Formula & Case & Method & Remark & Result \\
\hline
a parallel bilayer of WSi2N4 sliding from AbBcBbA BcCaCcB to AbBcBbA CaAbAaC stacking & under a vertical pressure of 4 GPa, sites lettered from the bottom, anions in capitals & rev-vdW-DF2 & not checked against measurements & lattice constant (fixed at the lone layer's) 2.909 Å; change in the electrostatic potential step (vacuum above minus below) -526.0 mV; switchable 2D polarization (half the magnitude of the change in the vertical dipole per area) 2.328 pC/m; peak interlayer shear stress 1041 MPa; 2D elastic constant C11 of one layer 558.6 N/m; 2D elastic constant C12 of one layer 156.1 N/m \\
6-layer stack of BN in Ab Bc Ca Ab Ca Ab stacking & stacking sequence read from the bottom up, capital letters denote anions & optB86b-vdW & not checked against measurements & lattice constant (fixed at the lone layer's) 2.510 Å; electrostatic potential step (vacuum above minus below) 431.3 mV; out-of-plane 2D polarization (positive upward) 3.819 pC/m \\
ZrS$_{2}$-supported ZrSSe layer (Se-Zr-S bottom to top) under the AbC AcB → AbC BaC sliding transition & bottom-up stacking notation, uppercase anions, strained into a commensurate 1×1 cell & r2SCAN+rVV10 & not checked against measurements & lattice constant 3.704 Å; biaxial strain of the ZrS2 layer 0.74 %; biaxial strain of the ZrSSe (Se-Zr-S from the bottom) layer -0.78 %; magnitude of the electrostatic potential step across a lone ZrSSe layer on this lattice 0.057 V; change in the electrostatic potential step (vacuum above minus below) -96.4 mV; switchable 2D polarization (half the magnitude of the change in the vertical dipole per area) 0.427 pC/m \\